DFT results

At the PET-MAD-S 1.6 (machine-learned potential) level, ZrMoCN (space group R3m) shows a lowest optical phonon at the zone centre (negative if imaginary) of 141.5 cm⁻¹.
At the DFT-PBE level, diamond (C) (-3% uniaxial strain along [001]) shows a lowest optical phonon at the zone centre (negative if imaginary) of 1315 cm⁻¹.
According to DFT-PBEsol, GaAlSb$_{2}$ (space group P3m1) (-0.5% biaxial strain in the (10-10) plane) has a lowest optical phonon at the zone centre (negative if imaginary) of 30.18 cm⁻¹.
At the DFT-PBEsol level, Ba$_{2}$ZrTiO$_{6}$ (space group P4/mmm) shows a lowest optical phonon at the zone centre (negative if imaginary) of -281.9 cm⁻¹.
According to DFT-PBE, B4 ZnO has a lowest optical phonon at the zone centre (negative if imaginary) of 91.67 cm⁻¹.
At the PET-OMat-S (machine-learned potential) level, NbIrAl$_{2}$ (space group I-4m2) shows a lowest optical phonon at the zone centre (negative if imaginary) of 125.1 cm⁻¹.
According to SevenNet-l3i5 (machine-learned potential), NbHg (space group Pmma) (remark: doubtful: it relaxed to a cell whose proportions differ from the given one's by over 8%) has a lowest optical phonon at the zone centre (negative if imaginary) of -38.74 cm⁻¹.
According to PBE+D3, BaIn$_{2}$ (space group P4/nmm) has a lowest optical phonon at the zone centre (negative if imaginary) of 50.24 cm⁻¹.
According to DFT-PBE, SnSiO$_{4}$ (space group Cmmm) (-1.5% biaxial strain in the (001) plane) has a lowest optical phonon at the zone centre (negative if imaginary) of 133.5 cm⁻¹ and a mean electronic relative permittivity of 4.087.
At the DFT-PBEsol level, SnSi$_{2}$O$_{6}$ (space group C2) shows a lowest optical phonon at the zone centre (negative if imaginary) of 111.7 cm⁻¹, a mean electronic relative permittivity of 2.827 and a long-wavelength refractive index (mean over directions) of 1.681.
According to DFT-PBEsol, antifluorite K$_{2}$Se (+1.5% biaxial strain in the (001) plane) has a lowest optical phonon at the zone centre (negative if imaginary) of 115.2 cm⁻¹, a mean electronic relative permittivity of 3.359, a long-wavelength refractive index (mean over directions) of 1.833 and a birefringence (extraordinary less ordinary index) of 0.000.
At the CHGNet 0.3.0 (machine-learned potential) level, Ba$_{2}$FeNbO$_{6}$ (space group P4/mmm) shows a lowest optical phonon at the zone centre (negative if imaginary) of -142.0 cm⁻¹.
At the PET-OMAD-S (machine-learned potential) level, Ge$_{3}$Si (space group P-6m2) (+1.5% uniaxial strain along [0001]) shows a lowest optical phonon at the zone centre (negative if imaginary) of 51.13 cm⁻¹.
At the PET-OMat-S+D3(BJ) (machine-learned potential) level, Ga3BAs3Sb (space group Cm) shows a lowest optical phonon at the zone centre (negative if imaginary) of 38.61 cm⁻¹.
At the PET-OMat-S+D3(BJ) (machine-learned potential) level, ZnGeN2 (space group P3m1) (+1.5% biaxial strain in the (0001) plane) shows a lowest optical phonon at the zone centre (negative if imaginary) of 121.7 cm⁻¹.
According to DFT-PBEsol, tetragonal Pt$_{2}$Si (-0.5% biaxial strain in the (001) plane) has a lowest optical phonon at the zone centre (negative if imaginary) of 134.6 cm⁻¹.
According to rVV10, In$_{3}$GaSe$_{3}$S (space group P3m1) (at 4 GPa) has a lowest optical phonon at the zone centre (negative if imaginary) of 27.27 cm⁻¹.
At the MACE-MPA-0+D3(BJ) (machine-learned potential) level, MgZn$_{2}$Se$_{3}$ (space group P3m1) shows a lowest optical phonon at the zone centre (negative if imaginary) of 25.82 cm⁻¹.
According to MACE-MPA-0 (machine-learned potential), MgCd$_{4}$O$_{5}$ (space group R-3m) has a lowest optical phonon at the zone centre (negative if imaginary) of 56.15 cm⁻¹.
At the MACE-MPA-0 (machine-learned potential) level, Ge$_{2}$ZrHfO$_{6}$ (space group Pmm2) shows a lowest optical phonon at the zone centre (negative if imaginary) of -216.4 cm⁻¹.
At the vdW-DF-cx level, BaSe$_{3}$ (space group P-42$_{1}$m) (+0.75% biaxial strain in the (001) plane) shows a lowest optical phonon at the zone centre (negative if imaginary) of 58.28 cm⁻¹.
At the MACE-MPA-0 (machine-learned potential) level, NbCo2Cu (space group P3m1) shows a lowest optical phonon at the zone centre (negative if imaginary) of 71.79 cm⁻¹.
According to rev-vdW-DF2, SiGeC$_{2}$ (space group P-6m2) (remark: doubtful) has a lowest optical phonon at the zone centre (negative if imaginary) of 46.40 cm⁻¹.
According to DFT-r2SCAN, BaB$_{6}$ (space group Pm-3m) has a lowest optical phonon at the zone centre (negative if imaginary) of 193.0 cm⁻¹.
According to DFT (LDA), ScGaAlInO$_{6}$ (space group R3) (+1.5% uniaxial strain along [0001]) has a lowest optical phonon at the zone centre (negative if imaginary) of 152.5 cm⁻¹.
At the SevenNet-l3i5 (machine-learned potential) level, MgCdZn2O4 (space group Pm) shows a lowest optical phonon at the zone centre (negative if imaginary) of 72.67 cm⁻¹.
At the DFT-PBEsol level, zinc-blende GaAs (space group F-43m) (+3% shear strain between [110] and [001]) shows a lowest optical phonon at the zone centre (negative if imaginary) of 258.9 cm⁻¹.
At the PET-MAD-S 1.6+D3(BJ) (machine-learned potential) level, In4TeSe2S (space group P3m1) shows a lowest optical phonon at the zone centre (negative if imaginary) of 19.42 cm⁻¹.
At the DFT (LDA) level, NaAlSi (space group P4/nmm) (+1.5% biaxial strain in the (001) plane) shows a lowest optical phonon at the zone centre (negative if imaginary) of 116.1 cm⁻¹.
At the SevenNet-0 (machine-learned potential) level, ZrOS (space group I-4m2) shows a lowest optical phonon at the zone centre (negative if imaginary) of -283.9 cm⁻¹.
According to MACE-MPA-0 (machine-learned potential), ZrSi3O8 (space group P2/m) has a lowest optical phonon at the zone centre (negative if imaginary) of 169.0 cm⁻¹.
According to DFT-PBE, a 2D form of TiSTe (+2% biaxial strain in its plane) has a lowest optical phonon at the zone centre (negative if imaginary) of 109.6 cm⁻¹.